Computed values

Sn2SeS3, two-dimensional structure
functional: PET-OMat-S (machine-learned potential)
remark: doubtful: the cell and its end members may not have kept one structure
alloy formation energy referenced to the corresponding SnSe2 and SnS2 sheets: 5.071 meV per atom

Sn3SeS5, two-dimensional structure
functional: MACE-MPA-0 (machine-learned potential)
remark: doubtful: the cell and its end members may not have kept one structure
alloy formation energy referenced to the corresponding SnSe2 and SnS2 sheets: 0.707 meV per atom